Computed values

compound	space group	case	method	result	measured
alpha-Ge	-	-	SevenNet-l3i5 (machine-learned potential)	bulk modulus 60 GPa	bulk modulus 75 GPa (diamond, 300 K)
Au₂CuSn₃	P3̄1m	Au-site Ga (site 1 of 3), 8.33% Ga	PBE	lattice constant a 7.561 Å; lattice constant c 5.432 Å; mean distance from the doped site to its 8 nearest neighbours 2.840 Å; change in volume per atom 0.473 %	-
Hf₂Pd	I4/mmm	(110) slab, 4.6 Å film	PBE	computed band gap 0.00 eV	-
CuPt-ordered Ga₂PAs	-	(112̄0) slab, 7.8 Å film	revPBE	electron affinity 3.82 eV	-
Fe₅Pt₂Ni₃	P4/mmm	-	PBEsol	density of states within about 0.4 eV of the Fermi level 0.851 states/eV per atom; spin polarisation near the Fermi level -42.87 %; largest spin moment on one atom 2.714 μB	-
Ru2NiAl3	Cmmm	(010) surface, 6.2 Å film	PBEsol	density of states within about 0.2 eV of the Fermi level 0.575 states/eV per atom	-
TiNbGe2Si2	C2	-	PBEsol	lattice constant a 4.878 Å; lattice constant b 8.428 Å; lattice constant c 4.986 Å; density 6.355 g/cm³; mean distance to the nearest neighbour 2.578 Å; β of the conventional cell 119.3 °	-
rock-salt TiC	Fm-3m	(001) surface, 8.7 Å film	MACE-MPA-0 (machine-learned potential)	surface energy 2.17 J/m²	TiC (Fm-3m): mean surface energy 1.19 J/m² (polycrystal)